When a (001)-oriented cubic Ti3Zn2N surface [P4_132, #213] (film thickness 8.4 Å) is calculated with HISS, the electronic density of states near the Fermi level (within about 0.2 eV) is 0.500 states/eV per atom.
When La6InSn2 [P-62m] is calculated with DFT-LDA, the electronic density of states near the Fermi level (within about 0.2 eV) is 1.433 states/eV per atom.
We ran DFT-LDA on BaPdNiGa [R3m] and found that its electronic density of states near the Fermi level (within about 0.2 eV) is 0.519 states/eV per atom and its mean magnitude of the group velocity on the Fermi surface is 4.387 10⁵ m/s.
We ran r2SCAN meta-GGA on a (101)-oriented tetragonal VMo4Si3 surface [I4/mcm, #140] (film thickness 8.6 Å) and found that its electronic density of states near the Fermi level (within about 0.2 eV) is 0.755 states/eV per atom.
When a (100) film of Sc5SiSe4 (thickness ≈ 9 Å, indexed as {310} in the underlying cubic cell) is calculated with r2SCAN meta-GGA, the electronic density of states near the Fermi level (within about 0.2 eV) is 0.489 states/eV per atom.
We ran HSE06 hybrid DFT on the (001) surface of Hf2ZnC [Cmcm] (4.5 Å film) and found that its electronic density of states near the Fermi level (within about 0.2 eV) is 0.423 states/eV per atom.
When a (001)-oriented monoclinic TaV2N surface [C2/m, #12] (film thickness 5.6 Å) is calculated with r2SCAN meta-GGA, the electronic density of states near the Fermi level (within about 0.2 eV) is 0.674 states/eV per atom, the spin polarisation of the electronic states near the Fermi level is -17.03 % and the maximum spin magnetic moment on a single atom is 2.280 μB.
We ran r2SCAN+SOC on a (100)-oriented tetragonal Mg2Rh2Si surface [P4/mbm, #127] (film thickness 9.1 Å) and found that its electronic density of states near the Fermi level (within about 0.2 eV) is 0.515 states/eV per atom.
When a (10-11)-oriented hexagonal aluminium diboride surface [P6/mmm, #191] (film thickness 10.2 Å) is calculated with HISS, the electronic density of states near the Fermi level (within about 0.2 eV) is 0.068 states/eV per atom.
When a (001)-oriented cubic Co4InS8 surface [F-43m, #216] (film thickness 9.6 Å) is calculated with HSE06 hybrid DFT, the electronic density of states near the Fermi level (within about 0.2 eV) is 0.259 states/eV per atom.
We ran vdW-DF3-opt2 on monoclinic TaMo2S6 [Cm, #8] and found that its electronic density of states near the Fermi level (within about 0.2 eV) is 0.303 states/eV per atom.
When tetragonal Ta5Mo4 [I4/mmm, #139] is calculated with DFT (PBEsol), the electronic density of states near the Fermi level (within about 0.2 eV) is 0.696 states/eV per atom, the Hill-averaged shear modulus G_H is 92.15 GPa, the E_VRH is 245.0 GPa, the C11 is 384.4 GPa, the C12 is 177.0 GPa and the C13 is 154.5 GPa.
We ran r2SCAN meta-GGA on a (100) film of YRh2B2C (~8 Å thick, outermost Rh replaced by Pd) (remark: doubtful) and found that its electronic density of states near the Fermi level (within about 0.2 eV) is 0.264 states/eV per atom.
We ran r2SCAN meta-GGA on triclinic Nb3W2Mo3 [P-1, #2] and found that its electronic density of states near the Fermi level (within about 0.2 eV) is 0.449 states/eV per atom.
When the (110) surface of CoPd4Al5 [P4/mmm] (6.3 Å film) is calculated with HISS, the electronic density of states near the Fermi level (within about 0.2 eV) is 0.304 states/eV per atom, the spin polarisation of the electronic states near the Fermi level is 4.91 % and the maximum spin magnetic moment on a single atom is 1.744 μB.
We ran HISS on a (110)-oriented orthorhombic HfTaW2Si2 surface [Fmm2, #42] (film thickness 4.4 Å) and found that its electronic density of states near the Fermi level (within about 0.2 eV) is 0.450 states/eV per atom.
We ran HSE06 hybrid DFT on the (010) surface of TaNiP [Pnma] (7.1 Å film) and found that its electronic density of states near the Fermi level (within about 0.2 eV) is 0.414 states/eV per atom.
When the (110) surface of BaGa2Ge2 [Cmcm] (12.2 Å film) is calculated with HSEsol, the electronic density of states near the Fermi level (within about 0.2 eV) is 0.192 states/eV per atom.
When the (110) surface of LiPdH [P4/mmm] (21.4 Å film) is calculated with WC, the electronic density of states near the Fermi level (within about 0.2 eV) is 0.143 states/eV per atom.
When a (11-20)-oriented rhombohedral NiAgCu3 surface [R3m, #160] (film thickness 6.5 Å) is calculated with r2SCAN+rVV10, the electronic density of states near the Fermi level (within about 0.2 eV) is 0.463 states/eV per atom, the spin polarisation of the electronic states near the Fermi level is -31.72 % and the maximum spin magnetic moment on a single atom is 0.919 μB.
When tetragonal Y2SiSe [I4_1/amd, #141] is calculated with r2SCAN+SOC, the electronic density of states near the Fermi level (within about 0.2 eV) is 0.140 states/eV per atom.
We ran SCAN+rVV10 on a (10-10)-oriented hexagonal Ca3NiAl3Si2 surface [P-62m, #189] (film thickness 17.7 Å) and found that its electronic density of states near the Fermi level (within about 0.2 eV) is 0.534 states/eV per atom.
We ran r2SCAN-L on a (11-20)-oriented rhombohedral YNi2Ga surface [R-3m, #166] (film thickness 12.3 Å) and found that its electronic density of states near the Fermi level (within about 0.2 eV) is 0.710 states/eV per atom.
When MnFe2Ni [P4mm] is calculated with r2SCAN meta-GGA, the electronic density of states near the Fermi level (within about 0.2 eV) is 0.702 states/eV per atom, the mean magnitude of the group velocity on the Fermi surface is 3.228 10⁵ m/s, the spin polarisation of the electronic states near the Fermi level is -21.31 % and the maximum spin magnetic moment on a single atom is 3.018 μB.